Simulation summary

Crystal, Symmetry, Functional, Average electron effective mass [m_e]
Ag2CaSnS4, I-42m, PBEsol, 0.20
In2SSe2, Imm2, r²SCAN, 0.17
CsKNa2Se2, P4mm, r²SCAN, 0.28
Al3NP2, Imm2, HLE17, 0.46
K2CdSiSe4, I-4, r2SCAN-L, 0.31
InGa2AlP3Sb, Cm, HISS, 0.21
CaTlO6I, P312, r²SCAN, 0.42
Sr2ZnO2Br2, C2/m, r²SCAN, 0.38